Computed values

| Compound | Space group | System | Method | Remark | Result |
|---|---|---|---|---|---|
| α-quartz SiO₂ | P3₂21, No. 154 | silicon–oxygen divacancy (VSi–VO), +1 charge state, S = 1/2, symmetry close to C1 | DD-PBE0 on HSE06 geometries | this charge is never the stable one | net spin on all the O atoms 1.00 electrons; net spin on all the Si atoms -0.01 electrons |
| Pd + Ba system (two neutral atoms in free space) | - | lowest state identified, atoms colliding head-on, vs. initial relative kinetic energy | scalar-relativistic Hartree-Fock | not checked against measurements | distance of closest approach (at 1000 eV) 0.727 Å; distance of closest approach (at 3000 eV) 0.525 Å |
| the gas-phase dissociative electron attachment e⁻ + BCl3(OMe2) → BCl2(OMe2) + Cl⁻ | - | - | B2GP-PLYP-D3(BJ)//ωB97X-D3(BJ) | not checked against measurements | thermochemical threshold energy at 0 K 1.36 eV |
| amorphous Al₂O₃ with 7.2 OH/nm² | - | reaction [C6H6N]* + WCl5 → Cl* + [C6H6N]WCl4 at a full inhibitor layer of aniline (bound by aniline + OH* → C6H6N* + H2O; 4.5 per nm²), 1.11 nm² supercell | optB88-vdW//r²SCAN+rVV10 | not checked against measurements; one patch of a glass that a learned potential made; the slab has a lower form; the top may be a constrained point on the way into the layer | transition-state energy (relative to the separated reactants) 1.91 eV; activation barrier (from the adsorbed state) 2.50 eV |
| TiSi | Pnma | off-center H on Si's site | DFT-r2SCAN | - | relaxation volume (192-site supercell) -3.6 Å³; distance from the defect atom to the nearest Ti atom 1.86 Å; displacement of the H defect atom from the center of its site 1.09 Å; Bader charge of the H defect atom -0.66 e |
| gaseous La(SH)2 | - | name: bis(sulfanyl)lanthanum | ωB97M-V//ωB97X-D3(BJ) | - | change in the cation's energy on relaxing from the neutral's geometry -0.16 eV |
| Ir(CH₂CHCH₂)₂(CH₂CHCH)* on Ir(111) | - | - | r²SCAN+rVV10//rev-vdW-DF2 | the same calculation in rev-vdW-DF2 missed its lab check | formation energy (against Ir(s), CH4(g) and H2(g)) 7.62 eV |
| atomic F adsorbed on hydroxylated monoclinic ZrO2(-111), with 2.3 terminal OH, 2.3 bridging OH and 2.3 H2O per nm² | - | θ = 0.75 nm⁻² | HSE06-D3//r²SCAN+rVV10 | not checked against measurements | adsorption energy (negative if bound) -2.38 eV; adsorption energy (against half a free F2 molecule) -1.60 eV |